First-principles data

| formula | symmetry | system | theory | remark | result |
|---|---|---|---|---|---|
| AsMg<sub>2</sub>Ni<sub>4</sub>P<sub>3</sub> | No. 38 | +1.8% [100]/[001] shear strain | DFT (LDA) | - | computed electronic band gap 0.00 eV |
| ZnZr<sub>3</sub> | No. 47 | - | DFT-PBEsol | - | lowest ω<sub>opt</sub>(Γ) (< 0 if imaginary) 110.6 1/cm; total EPC strength λ 0.688; mean free path of electrons at 300 K 2.748 nm |
| Ba2BiNbO6 | R-3 | - | hybrid DFT (HSE06) | - | crystal density 7.139 g/cc; average distance from each atom to its closest neighbor 2.169 Å; lattice parameter a 6.075 Å; length of lattice vector c 14.68 Å; mean distance between the bismuth site and the 6 closest atoms 2.338 Å |
| Br<sub>2</sub>OS | No. 11 | - | DD-RSH-CAM | - | computed electronic band gap 4.61 eV |
| SrMg2As2 | I4/mmm | - | PET-MAD-S 1.6 (machine-learned potential) | - | mean atomic volume 24.4 Å³/atom |
| Au<sub>2</sub>Bi<sub>3</sub>Ca<sub>6</sub>Cu | No. 71 | - | r²SCAN+D4 | doubtful: it includes the strain energy of another functional's geometry | E<sub>f</sub> -0.75 eV atom⁻¹ |
| GaAsSSe3 | P1 | - | DFT-PBEsol | - | computed min. direct gap 1.161 eV |
| Al<sub>4</sub>As<sub>2</sub>NP | No. 38 | - | DFT-PBEsol | - | Debye temperature derived from elastic moduli 439.8 K |
| ordered Ge<sub>0.1</sub>Sn<sub>0.9</sub> | No. 160 | -1.5% biaxial strain parallel to (0001) | mBEEF | - | mean density of states in a window of roughly ±0.2 eV centred on E<sub>F</sub> 0.059 states/eV per atom |
| Ba<sub>4</sub>Cl<sub>4</sub>ISb | No. 8 | uniaxial [010] strain of +1% | TASK | - | computed electronic band gap 2.96 eV |
| GaAlO3 | P21/m | on the lattice of ScAlO3 | MACE-MPA-0 (machine-learned potential) | - | lowest ω<sub>opt</sub>(Γ) (< 0 if imaginary) 98.41 1/cm |
| Ni<sub>2</sub>Si<sub>2</sub>Ti | No. 139 | at 10 GPa | SevenNet-0 (machine-learned potential) | without LO-TO splitting | ω<sub>max</sub>(Γ) 593 1/cm |